## Hf2SnSb3 in P-4m2, tetragonal, neutral C at an interstitial site, 24-atom cell, from the pure elements
GGA-PBEsol results
formation energy: 1.7 eV

## CaCuPtGe2 in I-4m2, tetragonal, Hf substituting for Ca, 1 in 5
optB88-vdW results
density of states within about 0.4 eV of the Fermi level: 0.431 states/eV per atom

## Sr2SiO4 in Fddd, orthorhombic, (010) surface plane, 12.7 Å film
HSE06 results
calculated band gap: 3.8 eV

## Hf2ZrCo2Si3 in Cmcm, orthorhombic, neutral Si vacancy (next to 2 Co, 4 Hf and 3 Zr), 48-atom cell
SG4 results
density of states within about 0.4 eV of the Fermi level: 0.757 states/eV per atom